DFT results

zircon-type HfSiO4, biaxial ε_∥ = +3%, (001) plane | HSE06+BSE | binding energy of the lowest Q = 0 exciton: 1.085 eV | energy of the first bright exciton: 6.127 eV | refractive index at λ = 589 nm from the Bethe–Salpeter equation: 2.015